DFT results

Crystal	Space group	Method	Result
RuFeSi2	P2_1, No. 4	r²SCAN	shear modulus of elasticity 109 GPa; E-modulus 278 GPa
Mo2TiN4	Pnnm, No. 58	r²SCAN	mass density 6.70 g/cm³; E_hull (compound itself excluded from the hull) -92 meV atom⁻¹; atomisation energy per atom 6.04 eV atom⁻¹; DOS at EF 0.04 per eV per atom